Computed values

| Formula | Symmetry | Theory | Result |
|---|---|---|---|
| PbIn2GaBr5 | Cmc21 | r2SCAN+rVV10 | n(Ga 4s) per atom summed over filled states 1.9; band center ε_4s − E_VBM of occupied Ga states -3.42 eV; n(Ga 4p) per atom summed over filled states 0.9; n(Br 4p) per atom summed over filled states 5.3; band center ε_4p − E_VBM of occupied Br states -2.63 eV |
| Sr2Rh2Sb | C2/c | r²SCAN | volume-normalized absorption cross section of a small nanosphere in water (400–700 nm) 21 μm²/μm³; volume-normalized absorption cross section of a small nanosphere in water (700–1350 nm) 4.6 μm²/μm³ |
| Ti3Co4In | R-3m | r²SCAN | Vzz at the In nucleus 3.02 ×10²¹ V/m²; η of the EFG at In 0.00; abs(CQ) for In 56.3 MHz; highest-frequency In NQR line 9.38 MHz |
| Cs2AgCl5 | I4mm | r2SCAN+rVV10 | formation enthalpy -1.45 eV atom⁻¹ |
| Pb2CdS3 | Imm2 | r2SCAN+rVV10 | electron mass parallel to the b-axis 0.14 m0; electron effective mass me* along the c direction 0.33 m0; electron effective mass along a 0.33 m0 |
| C10H9BrO5 | P-1 | r2SCAN+rVV10 | average volume per atom 9.6 Å^3/atom |
| Cs2KInSb2 | Ibam | r2SCAN+rVV10 | Pugh's ratio B/G 2.08; longitudinal elastic wave velocity (vl) 2.40 km/s; shear wave velocity 1.30 km/s; average speed of sound 1.45 km/s; Debye temperature θD 124 K; minimum phonon thermal conductivity 0.23 W/(m·K) |
| rubidium tetrachlorochromate(II) | Cmce | HSE06 | calculated minimum direct energy gap 2.96 eV |
| Y2Ag2In3 | C2/m | r²SCAN | unscreened intraband plasma energy 3.79 eV; minimum unscreened plasma energy over polarizations 3.38 eV; lowest plasmon energy 12.03 eV; LSPR quality factor −ε′/ε″ (λ = 633 nm) 0.23; solar-weighted absorptance of an optically thick sample 40 %; visible transmittance T_vis at a film thickness of 10 nm 26 % |
| Sc8CAs3Se4 | R-3m | r²SCAN | Vzz at the C nucleus 0.15 ×10²¹ V/m²; η of the EFG at C 0.00; Vzz at the As nucleus -0.79 ×10²¹ V/m²; η of the EFG at As 0.09; abs(CQ) for As 5.95 MHz; highest-frequency As NQR line 2.98 MHz |
| tungsten phosphide | P-6m2 | r²SCAN | W-5d N(EF) per eV per W atom 0.60; P-3p N(EF) per eV per P atom 0.070 |
| C17H14Cl2O3 | P-1 | HSE06 | calculated minimum direct energy gap 2.74 eV; bandgap calculated with spin–orbit coupling (SOC) 2.73 eV |
| CrNi3Rh12 | P4/mmm | r²SCAN | magnetization M 0.35 μ_B/atom |
| LiVN2 | Pna21 | r2SCAN shifted to the HSE06 gap | refractive index n along [100] at λ = 589 nm 3.35; real part of the refractive index for E ∥ b at 589 nm 3.15; n (E ∥ c, λ = 589 nm) 3.22 |
| Mg4PdSn | C2/c | r²SCAN | real part ε1 of the complex permittivity for 633 nm light -14; optical dielectric constant (imaginary part, 633 nm) 26 |
| C10H10Cl2N6O2Zn | P21/m | r2SCAN+rVV10 | mean Bader effective charge QB of Zn 1.18 e; mean Bader effective charge QB of C 0.77 e; mean Bader effective charge QB of O -1.25 e; mean Bader effective charge QB of N -1.32 e; mean Bader effective charge QB of H 0.29 e; mean Bader effective charge QB of Cl -0.67 e |
| Mg2Pd6Cu | P42/mnm | r²SCAN | n(Pd 4d) per atom summed over filled states 9.5; barycentre of the filled part of the Pd 4d band referenced to the Fermi energy -2.53 eV; n(Cu 3d) per atom summed over filled states 9.8; barycentre of the filled part of the Cu 3d band referenced to the Fermi energy -2.24 eV |
| Cu2GaTe2Se | Cc | r2SCAN+rVV10 | barycentre of the filled part of the Te 5s band referenced to the Fermi energy -11.51 eV; n(Te 5p) per atom summed over filled states 4.5; barycentre of the filled part of the Te 5p band referenced to the Fermi energy -3.01 eV; n(Se 4p) per atom summed over filled states 4.6; barycentre of the filled part of the Se 4p band referenced to the Fermi energy -3.81 eV |
| C19H16N2OS | P1 | r2SCAN+rVV10 | Pugh's ratio B/G 2.78; longitudinal elastic wave velocity (vl) 3.52 km/s; shear wave velocity 1.73 km/s; average speed of sound 1.94 km/s; Debye temperature θD 273 K; minimum phonon thermal conductivity 0.86 W/(m·K) |
| LaIrAl3 | I4mm | r²SCAN | first-neighbor distance r(Ir–Al) 2.45 Å; first-neighbor distance r(La–Al) 3.21 Å |
| Ba2ScPd3Sb4 | P-4m2 | r2SCAN+rVV10 | abs(CQ) for Sc 4.86 MHz; highest-frequency Sc NQR line 1.04 MHz |
| V2MoAl | P4/mmm | r²SCAN | abs(CQ) for Mo 3.36 MHz; highest-frequency Mo NQR line 1.01 MHz; Vzz at the Al nucleus -1.48 ×10²¹ V/m²; η of the EFG at Al 0.00; abs(CQ) for Al 5.26 MHz; highest-frequency Al NQR line 1.58 MHz |
| Rb2LiCaCl5 | Cmc21 | r2SCAN+rVV10 | calculated E_gap 5.67 eV |
| LiZnAsO4 | R3 | r²SCAN | hole effective mass in the ab plane 12 m0; c-axis hole effective mass 6.5 m0 |